Task: estimate the PBEsol result for trigonal GaAl2B3As6 (P3m1, trigonal).
Answer: mean atomic volume 18 Å3/atom

Q: What does PET-OMat-S (machine-learned potential) give for La3Ti3Al2C2 (P4mm)?
A: The E_form is -0.2 eV per atom.